Computed values

compound & space group & system & method & theoretical E_g [eV] \\
\hline
NaRuFeP2 & #22 & F222 ordering & PBEsol+DMFT & 0.00 \\